Simulation summary

Compound, Space group, Theory, Result
Hf2RhIn, "P4/mmm, tetragonal", r²SCAN, absorption of a small sphere in water (400 to 700 nm) 13 μm²/μm³; absorption of a small sphere in water (700 to 1350 nm) 5.4 μm²/μm³
Y3GeO7, "C2221, orthorhombic", r²SCAN shifted to the HSE06 gap, refractive index at long wavelengths 2.14; electronic permittivity 4.60; refractive index at 589 nm 2.63; birefringence at long wavelengths 0.370; birefringence at 589 nm 1.005; onset of direct absorption at 1 per μm 1.77 eV
HgBeS2, "P-4m2, tetragonal", HSE, calculated band gap 2.1 eV
KCuRhF6, Imma, HSE, calculated least direct gap 3.49 eV
Sc2GaTe, "Cmcm, orthorhombic", r²SCAN, states at the Fermi level per eV per atom of its element (Sc 3d) 1.12; states at the Fermi level per eV per atom of its element (Ga 4s) 0.016; states at the Fermi level per eV per atom of its element (Ga 4p) 0.26; states at the Fermi level per eV per atom of its element (Te 5s) 0.004; states at the Fermi level per eV per atom of its element (Te 5p) 0.076
Sc3Cu2Au, "P-3m1, trigonal", r²SCAN, absorption of a small sphere in water (400 to 700 nm) 26 μm²/μm³; absorption of a small sphere in water (700 to 1350 nm) 9.1 μm²/μm³
La6CoIr2, "P21/c, monoclinic", r²SCAN, states at Fermi level with spin-orbit coupling 1.02 per eV per atom; cohesive energy with spin-orbit coupling 4.92 eV/atom
La2Zn4InSi3, P-4m2, r²SCAN, wavelength (dip in reflectance) 410 nm; reflectance (dip in reflectance) 55 %